Computed values

PBEsol predicts that hexagonal ScAlSe3 (P6_3/mmc) has a crystallographic density Dx of 4.393 g/cc, an average nearest-neighbor distance of 2.541 Å, a cell parameter a of 4.122 Å, a unit-cell parameter c of 15.87 Å and an avg. NN distance at the Sc site (6 neighbors) of 2.745 Å.

PBE+D3(BJ) predicts that trigonal Ag2Ga2SSe3 (P3m1) has a crystallographic density Dx of 5.480 g/cc, an average nearest-neighbor distance of 2.496 Å, a cell parameter a of 3.967 Å, a unit-cell parameter c of 13.88 Å and an avg. NN distance at the Ag site (4 neighbors) of 2.464 Å.

PBE+D3(BJ) gives trigonal ordered In0.75Ga0.25S (P3m1) a crystallographic density Dx of 4.516 g/cc, an average nearest-neighbor distance of 2.489 Å, a cell parameter a of 3.802 Å, a unit-cell parameter c of 31.86 Å and an avg. NN distance at the S site (3 neighbors) of 2.489 Å.

PBEsol predicts that rhombohedral In5PBiSb3 (R3m) has a crystallographic density Dx of 5.879 g/cc, an average nearest-neighbor distance of 2.747 Å, a cell parameter a of 4.547 Å, a unit-cell parameter c of 55.81 Å and an avg. NN distance at the Bi site (4 neighbors) of 2.860 Å.

LDA predicts that cubic BaSrTiSnO6 (F-43m) (under biaxial strain of -1.5% in the (001) plane) has a crystallographic density Dx of 6.584 g/cc, an average nearest-neighbor distance of 2.100 Å, a distance from barium to the closest atom in its first coordination shell of 2.768 Å, a first-shell Ba bond distance (max.) of 2.803 Å and a strain along the (001) plane normal of 0.998 %.

PBEsol predicts that rhombohedral PbGe9 (R3m) has a crystallographic density Dx of 5.826 g/cc, an average nearest-neighbor distance of 2.484 Å, a cell parameter a of 4.091 Å, a unit-cell parameter c of 50.78 Å and an avg. NN distance at the Pb site (4 neighbors) of 2.667 Å.

PBEsol gives tetragonal GeZr2TiO8 (I-4) a crystallographic density Dx of 5.671 g/cc, an average nearest-neighbor distance of 1.869 Å, a cell parameter a of 4.912 Å, a unit-cell parameter c of 10.46 Å and an avg. NN distance at the Ge site (4 neighbors) of 1.777 Å.

In experiments on AgGaS2 (chalcopyrite, I-42d), the density is 4.72 g/cm³ (X-ray). PBEsol gives tetragonal AgGaS2 (P-4m2) a crystallographic density Dx of 4.739 g/cc and an average nearest-neighbor distance of 2.362 Å.

When CdSnO3 (perovskite type, Pnma) is measured, the density is 7.615 g/cm³ (X-ray cell volume). r2SCAN predicts that rhombohedral CdSnO3 (R32) has a crystallographic density Dx of 7.132 g/cc, an average nearest-neighbor distance of 2.112 Å, a cell parameter a of 5.586 Å, a unit-cell parameter c of 14.43 Å and an avg. NN distance at the Cd site (6 neighbors) of 2.341 Å.

Measurements on GaP (F-43m) find a density of 4.1297 g/cm³ (single crystal, 300 K). PBE gives rock-salt GaP a crystallographic density Dx of 4.876 g/cc, an average nearest-neighbor distance of 2.579 Å, a cell parameter a of 5.157 Å and a min. NN distance for Ga of 2.579 Å.

As measured, Zn0.5Mn0.5Se (alloy, wurtzite, P63mc) has a density of 4.7869 g/cm³ (X-ray density, X-ray diffraction). PBE predicts that rhombohedral ZnMnSe2 (R3m) has a crystallographic density Dx of 4.684 g/cc, an average nearest-neighbor distance of 2.502 Å, a cell parameter a of 4.116 Å, a unit-cell parameter c of 20.18 Å and an avg. NN distance at the Zn site (4 neighbors) of 2.503 Å.

r2SCAN+D3(BJ) predicts that triclinic H12CuGeN2O6 (P-1) has a crystallographic density Dx of 2.962 g/cc, an average nearest-neighbor distance of 1.083 Å, a cell parameter a of 4.660 Å, a length of lattice vector b of 5.342 Å, a unit-cell parameter c of 6.440 Å and an avg. NN distance at the Ge site (6 neighbors) of 1.902 Å.